ScTaN2 (space group No. 194), sheared by +1.5% between the [0001] and [1-100] axes by DFT-PBEsol => mean nearest-neighbor separation 2.183 Å, minimum distance from N to its nearest neighbors 2.178 Å, first-shell N bond distance (max.) 2.214 Å
EuIn2As2 (space group No. 194), uniaxial strain ∥ [1-100]: +2%, transverse dimensions constant by DFT-PBEsol => mean nearest-neighbor separation 2.782 Å, minimum distance from As to its nearest neighbors 2.717 Å, first-shell As bond distance (max.) 3.057 Å
germania (space group No. 33) by DFT-PBE (remark: doubtful) => mean nearest-neighbor separation 1.765 Å, lattice parameter b 7.262 Å, mean Ge-site bond distance (CN = 4) 1.768 Å
Hf2NiCu (space group Amm2), +1.6% biaxial strain in the (010) plane, other dimensions held by DFT-PBEsol => mean nearest-neighbor separation 2.645 Å, minimum distance from Hf to its nearest neighbors 2.698 Å, first-shell Hf bond distance (max.) 2.784 Å
Sn6C5 (space group No. 12), sheared by +2.25% between the [010] and [001] axes by DFT-PBEsol => mean nearest-neighbor separation 2.343 Å, minimum distance from C to its nearest neighbors 2.320 Å, first-shell C bond distance (max.) 2.463 Å
ordered In0.25Al0.75As0.75Sb0.25 (space group No. 46), in the unit cell of GaAl3As3Sb by DFT-PBEsol => mean nearest-neighbor separation 2.473 Å, mean In-site bond distance (CN = 4) 2.613 Å
HfZrSnSe6, sheet, biaxially strained in plane by +3% by DFT-PBEsol => mean nearest-neighbor separation 2.662 Å, thickness t measured between outermost atomic centres 3.283 Å, minimum distance from Se to its nearest neighbors 2.617 Å, first-shell Se bond distance (max.) 2.839 Å
SrSc2NbO6 (space group R32), on the lattice of SrSc2TiO6 by DFT-PBE => mean nearest-neighbor separation 2.008 Å, mean Nb-site bond distance (CN = 3) 1.933 Å
Cu4AlSi (space group No. 187), in the unit cell of Ni4AlSi by DFT-PBE => mean nearest-neighbor separation 2.358 Å, average distance from the Cu site to its first coordination shell 2.553 Å
ZnMnTe2 (space group Pmmm), +2.25% biaxial strain in the (010) plane, other dimensions held by DFT-PBEsol => mean nearest-neighbor separation 2.843 Å, minimum distance from Zn to its nearest neighbors 2.843 Å, first-shell Zn bond distance (max.) 2.900 Å
L10 FePt (space group P4/mmm), +1% biaxial strain in the (001) plane, other dimensions held by DFT (LDA) => mean nearest-neighbor separation 2.648 Å, minimum distance from Fe to its nearest neighbors 2.648 Å, first-shell Fe bond distance (max.) 2.687 Å
LiMo3S6 (space group No. 164), in the unit cell of LiMo3Se6 by PBE+D3(BJ) => mean nearest-neighbor separation 2.449 Å, average distance from the S site to its first coordination shell 2.460 Å
Ag3Bi2AsS6 (space group P-3m1), on the lattice of Ag3Bi2SbS6 by DFT-PBE => mean nearest-neighbor separation 2.794 Å, mean As-site bond distance (CN = 6) 2.704 Å
Mg5ZnO6 (space group No. 10), sheared by +2.25% between the [001] and [100] axes by DFT-PBE => mean nearest-neighbor separation 2.116 Å, minimum distance from Mg to its nearest neighbors 2.104 Å, first-shell Mg bond distance (max.) 2.161 Å
RuPtGeSi (space group No. 4), under biaxial strain of +3% in the (010) plane, other dimensions fixed by DFT-PBE => mean nearest-neighbor separation 2.555 Å, minimum distance from Ge to its nearest neighbors 2.601 Å, first-shell Ge bond distance (max.) 3.276 Å
petedunnite (CaZnSi2O6) (space group No. 15), sheared by +0.75% between the [100] and [010] axes by DFT-r2SCAN => mean nearest-neighbor separation 1.729 Å, minimum distance from O to its nearest neighbors 1.590 Å, first-shell O bond distance (max.) 1.687 Å
AuPb4 (space group No. 68), sheared by +1.5% between the [100] and [001] axes by DFT-PBEsol => mean nearest-neighbor separation 2.934 Å, minimum distance from Pb to its nearest neighbors 2.927 Å, first-shell Pb bond distance (max.) 3.007 Å
Cs5Sr2As3 (space group No. 139), under biaxial strain of +1.5% in the (100) plane, other dimensions fixed by DFT-PBE => mean nearest-neighbor separation 3.617 Å, minimum distance from Cs to its nearest neighbors 3.803 Å, first-shell Cs bond distance (max.) 4.064 Å
α-molybdenum(VI) oxide, sheared by +5.4% between the [010] and [100] axes by rev-vdW-DF2 => mean nearest-neighbor separation 1.765 Å, minimum distance from Mo to its nearest neighbors 1.684 Å, first-shell Mo bond distance (max.) 1.967 Å
Sb2SeTe2, sheet, biaxially strained in plane by +0.75% by DFT-PBEsol => mean nearest-neighbor separation 2.943 Å, thickness t measured between outermost atomic centres 7.169 Å, minimum distance from Se to its nearest neighbors 2.809 Å, first-shell Se bond distance (max.) 2.809 Å
Na6SbBi (space group No. 187), uniaxial strain ∥ [0001]: +2%, transverse dimensions constant by DFT-PBEsol => mean nearest-neighbor separation 3.150 Å, minimum distance from Bi to its nearest neighbors 3.093 Å, first-shell Bi bond distance (max.) 3.507 Å
InGa2P3 (space group R3), on the lattice of InGa2As3 by DFT-PBEsol => mean nearest-neighbor separation 2.475 Å, mean P-site bond distance (CN = 4) 2.516 Å
RhCo4Ni (space group Cm), +3% biaxial strain in the (001) plane, other dimensions held by DFT-PBE => mean nearest-neighbor separation 2.514 Å, minimum distance from Ni to its nearest neighbors 2.489 Å, first-shell Ni bond distance (max.) 2.658 Å
W2Mo2Se3STe4, sheet, +1% biaxial strain in its plane by DFT-r2SCAN => mean nearest-neighbor separation 2.563 Å, thickness t measured between outermost atomic centres 3.493 Å, minimum distance from Te to its nearest neighbors 2.712 Å, first-shell Te bond distance (max.) 2.726 Å